PtB (space group #164), (112̄0) slab, 9.2 Å slab / r2SCAN meta-GGA / density of states N(E) averaged over approximately E_F ± 0.2 eV: 0.263 states/eV per atom
Mg₃YSc₃ (space group #176), (0001) slab, 10.5 Å slab / r2SCAN meta-GGA / density of states N(E) averaged over approximately E_F ± 0.2 eV: 1.628 states/eV per atom